First-principles data

## LiSr2Fe2N3 (C2/c)
r²SCAN results
slowest magnon speed: 4.9 km/s

## Tc2Cl8F (C2/m)
r²SCAN results
slowest magnon speed: 4.7 km/s

## TiMnRhAl (I$\bar{4}$m2)
r²SCAN results
slowest magnon speed: 34 km/s

## TiNiAs (P-62m)
r²SCAN results
slowest magnon speed: 67 km/s

## La$_{2}$FeRhSi$_{2}$ (P$\bar{4}$m2)
r²SCAN results
remark: The state that began with all its spins parallel has lost its moments, and lies 21 meV per spin above this order in r2SCAN, which is far less than parallel spins do in the model. So its spins don't follow the model, and none of these values can be relied on
slowest magnon speed: 43 km/s

## TiCoIn (Cmcm)
r²SCAN results
slowest magnon speed: 19 km/s

## MgCrRu2 (P4/mmm)
r²SCAN results
slowest magnon speed: 6.4 km/s

## Pt$_{2}$VGa (P4/mmm)
r²SCAN results
slowest magnon speed: 85 km/s